Simulation summary

LDA+U gives orthorhombic VAsF in Cmmm (remark: not the ground state) a density of states N(E) averaged over approximately EF ± 0.2 eV of 0.360 states/eV per atom, a spin polarisation in the vicinity of the Fermi level of -9.06 % and a highest spin magnetic moment among all atomic sites of 2.334 μ_B.
DFT (PBEsol) gives tetragonal TiTaC₂ in P4/mmm a density of states N(E) averaged over approximately EF ± 0.2 eV of 0.303 states/eV per atom and a mean carrier speed at the Fermi energy of 6.764 10⁵ m/s.
AM05 gives tetragonal TiLaO₂S in P4/mmm (under 4 GPa pressure) a density of states N(E) averaged over approximately EF ± 0.2 eV of 0.361 states/eV per atom.
DFT (PBEsol) predicts that rhombohedral PbMnO₃ in R3̄c (under 2.5 GPa pressure) has a density of states N(E) averaged over approximately EF ± 0.2 eV of 0.276 states/eV per atom, a spin polarisation in the vicinity of the Fermi level of 86.43 % and a highest spin magnetic moment among all atomic sites of 2.803 μ_B.
TPSS gives tetragonal NiTiSi₂ in P4/mmm (+3% strain along the [001] axis, no transverse cell relaxation) a density of states N(E) averaged over approximately EF ± 0.2 eV of 0.493 states/eV per atom.
DFT (PBE) gives cubic PtCo₂Fe in Fm3̄m a density of states N(E) averaged over approximately EF ± 0.2 eV of 1.408 states/eV per atom, a mean carrier speed at the Fermi energy of 2.370 10⁵ m/s, a spin polarisation in the vicinity of the Fermi level of -79.20 %, a highest spin magnetic moment among all atomic sites of 2.817 μ_B, a Drude plasma energy ħω_p averaged over directions of 5.866 eV and a (ρλ)_avg over directions of 6.413 10⁻¹⁶ Ω m².
optB88-vdW predicts that tetragonal SiGe₂C in P4̄m2 (+1% [100] uniaxial strain) has a density of states N(E) averaged over approximately EF ± 0.2 eV of 0.062 states/eV per atom, a strain energy per atom of 0.905 meV/atom and a σ (uniaxial, tension positive) of 1.663 GPa.
PBE+D3(BJ) gives 1T-PtSe2 in P-3m1 (-1% biaxial strain in the (0001) plane) a density of states N(E) averaged over approximately EF ± 0.2 eV of 0.246 states/eV per atom, a mean carrier speed at the Fermi energy of 4.700 10⁵ m/s, a strain energy per atom of 2.489 meV/atom and a ⟨σ∥⟩ (tension positive) of -1.941 GPa.
DFT (PBE) gives CsCl-type ZnLa in Pm3̄m (biaxial ε∥ = -1%, (111) plane) a density of states N(E) averaged over approximately EF ± 0.2 eV of 1.054 states/eV per atom, a mean carrier speed at the Fermi energy of 4.080 10⁵ m/s, a strain energy per atom of 1.910 meV/atom and a ⟨σ∥⟩ (tension positive) of -1.092 GPa.
DFT (PBE) gives tetragonal Ga₂Zr₃ in P4/mbm a density of states N(E) averaged over approximately EF ± 0.2 eV of 1.107 states/eV per atom.
AM05 predicts that β-Zr in Im3̄m has a density of states N(E) averaged over approximately EF ± 0.2 eV of 1.823 states/eV per atom and a mean carrier speed at the Fermi energy of 4.024 10⁵ m/s.
DFT (PBEsol) gives cubic RuMoWTa in F4̄3m a density of states N(E) averaged over approximately EF ± 0.2 eV of 0.770 states/eV per atom, a mean carrier speed at the Fermi energy of 3.962 10⁵ m/s, a Hill shear modulus of 122.0 GPa, an E_VRH of 320.4 GPa, an elastic constant C11 of 453.4 GPa and an elastic constant C12 of 203.3 GPa.
DFT (PBEsol) predicts that a sheet of WReSe4 has a density of states N(E) averaged over approximately EF ± 0.2 eV of 0.242 states/eV per atom.
DFT (PBEsol) predicts that face-centered cubic Al (under 12 GPa pressure) has a density of states N(E) averaged over approximately EF ± 0.2 eV of 0.354 states/eV per atom and a mean carrier speed at the Fermi energy of 14.69 10⁵ m/s.
PBE+rVV10L predicts that orthorhombic Ga₂PdLa in Cmmm (-1% [001] uniaxial strain) has a density of states N(E) averaged over approximately EF ± 0.2 eV of 0.637 states/eV per atom.
DFT (PBE) gives Cu2BiSb in P-6m2 a density of states N(E) averaged over approximately EF ± 0.2 eV of 0.423 states/eV per atom and a mean carrier speed at the Fermi energy of 7.785 10⁵ m/s.
r2SCAN meta-GGA gives Cd3PSb in Cmme (on the lattice of Cd3PAs) (remark: doubtful) a density of states N(E) averaged over approximately EF ± 0.2 eV of 0.161 states/eV per atom.
DFT (PBEsol) predicts that Co6Al2C in P4/mmm has a density of states N(E) averaged over approximately EF ± 0.2 eV of 1.002 states/eV per atom, a spin polarisation in the vicinity of the Fermi level of -64.52 % and a highest spin magnetic moment among all atomic sites of 1.051 μ_B.
rSCAN gives fluorite-type CoSi₂ a density of states N(E) averaged over approximately EF ± 0.2 eV of 0.320 states/eV per atom and a mean carrier speed at the Fermi energy of 7.988 10⁵ m/s.
DFT (PBEsol) predicts that Ba2Fe2OS2F2 in I4/mmm (-1.2% uniaxial strain along [001]) (remark: doubtful: the average over energy may be far from the value at the Fermi level itself, and can even change the other way) has a density of states N(E) averaged over approximately EF ± 0.2 eV of 0.451 states/eV per atom and a spin polarisation in the vicinity of the Fermi level of -41.25 %.
DFT-LDA gives rhombohedral Hf₅CN₄ in R3̄m a density of states N(E) averaged over approximately EF ± 0.2 eV of 0.274 states/eV per atom.
r2SCAN meta-GGA gives Pb2Si in Imm2 (+1.5% uniaxial strain along [100], other dimensions held) a density of states N(E) averaged over approximately EF ± 0.2 eV of 0.176 states/eV per atom, a strain energy per atom of 1.427 meV/atom and a σ (uniaxial, tension positive) of 0.940 GPa.
DFT-LDA gives ZrW2Mo in P2/m a density of states N(E) averaged over approximately EF ± 0.2 eV of 0.771 states/eV per atom and a mean carrier speed at the Fermi energy of 5.047 10⁵ m/s.
LDA+SOC gives tetragonal Ge₅As₃ in P4/mmm (P4/mmm ordering, 42% unlike pairs) (remark: doubtful) a density of states N(E) averaged over approximately EF ± 0.2 eV of 0.544 states/eV per atom.
GFN1-xTB (tight binding) gives SnGe7Si2 in R3m (+2% biaxial strain in the (0001) plane) a density of states N(E) averaged over approximately EF ± 0.2 eV of 0.048 states/eV per atom.
DFT (PBEsol) predicts that a sheet of WTiSe3Te has a density of states N(E) averaged over approximately EF ± 0.2 eV of 0.565 states/eV per atom.
SCAN predicts that orthorhombic PbRuS₄ in Cmmm has a density of states N(E) averaged over approximately EF ± 0.2 eV of 0.839 states/eV per atom.
vdW-DF-C09 predicts that L12 TaIr3 in Pm-3m has a density of states N(E) averaged over approximately EF ± 0.2 eV of 0.367 states/eV per atom and a mean carrier speed at the Fermi energy of 6.132 10⁵ m/s.
DFT (PBEsol) gives trigonal Al₂SrSi₂ in P3̄m1 (biaxial ε∥ = +3%, (0001) plane) a density of states N(E) averaged over approximately EF ± 0.2 eV of 0.187 states/eV per atom.
DFT (PBEsol) predicts that L12 Sn₃La (remark: doubtful) has a density of states N(E) averaged over approximately EF ± 0.2 eV of 0.605 states/eV per atom and a mean carrier speed at the Fermi energy of 5.581 10⁵ m/s.
DFT-LDA predicts that cubic ordered Ge₀.₅Si₀.₅ in Fm3̄m has a density of states N(E) averaged over approximately EF ± 0.2 eV of 0.423 states/eV per atom, a mean carrier speed at the Fermi energy of 14.09 10⁵ m/s, a Hill shear modulus of 32.55 GPa, an E_VRH of 87.52 GPa, an elastic constant C11 of 192.8 GPa and an elastic constant C12 of 44.25 GPa.
WC predicts that MgNi2Zn in Fm-3m (on the lattice of MgNi2Sn) has a density of states N(E) averaged over approximately EF ± 0.2 eV of 0.652 states/eV per atom, a mean carrier speed at the Fermi energy of 4.374 10⁵ m/s and a highest spin magnetic moment among all atomic sites of 0.000 μ_B.